DFT results

formula; symmetry; case; method; remark; result
LaZn₂In (001) surface; No. 51; 23.0 Å film; optB86b-vdW; -; D(E) averaged from about 0.2 eV below to about 0.2 eV above E_F 0.478 states/eV per atom
In₄S₂Se₃Te; -; Te_S× (site 1 of 2) in a sheet, 20-atom cell; HISS+SOC; doubtful; valence band maximum below the vacuum level 6.2 eV